Computed values

According to GGA-PBEsol, RaPtCl$_{6}$ (R-3m, no. 166) (remark: without LO-TO splitting) has a top zone-centre optical mode of 340 cm^-1.

At the GGA-PBEsol level, Sr2RhZnN (P4/mmm) (remark: without LO-TO splitting) shows a top zone-centre optical mode of 758 cm^-1.

According to GGA-PBEsol, GaAl$_{2}$As$_{3}$ (P3m1, no. 156) (on the lattice of GaAl2P3) (remark: without LO-TO splitting) has a top zone-centre optical mode of 420 cm^-1.

According to MACE-MPA-0 (machine-learned potential), Pt$_{3}$Se$_{4}$ (C2/m, no. 12) (remark: without LO-TO splitting) has a top zone-centre optical mode of 181 cm^-1.